Q: What does TASK give for a regular O atom (as a self-trapping site) near the interface of amorphous HfO2 on amorphous SiO2 (4.6 Å into the amorphous HfO2 from interface 2, at a site bonded to 2 Hf) (remark: one site in one model; a metastable level in HSE06; the glass itself may hold the carrier; the defect moves or rebonds away from this site; not converged with the cell's size; the same calculation in HSE06 missed its lab check)?
A: The +3/+2 CTL referenced to the VBM of amorphous HfO2 is 0.33 eV and the +2/+1 CTL referenced to the VBM of amorphous HfO2 is 0.67 eV.